Computed values

When the reaction O-H* + SiMe3(NHSiMe3) + H2O → O-SiMe3* + SiMe3(NH2) + H2O (first ligand exchange) on SiO2(101) (α-cristobalite, 4.9 single silanols/nm²) (calculated in a cell of 1.63 square nanometers) is calculated with HSE06-D3(BJ)//r2SCAN+rVV10 with a ωB97M-V cluster correction (remark: not checked against measurements), the co-adsorption energy of both molecules before reaction, negative if bound is -1.60 eV, the energy of reaction ΔEr (reactants and products both separated) is -0.83 eV, the relative energy of the adsorbed product state before desorption (separated reactants = 0) is -2.40 eV and the desorption energy of both products into the gas phase is 1.58 eV.